Li2HgI4 (I-42m) by r2SCAN+rVV10 -> E above hull 9 meV atom⁻¹, cohesive energy of the solid 2.31 eV/atom, D_calc 4.82 g/cm3, DFT+SOC formation energy -0.904 eV/atom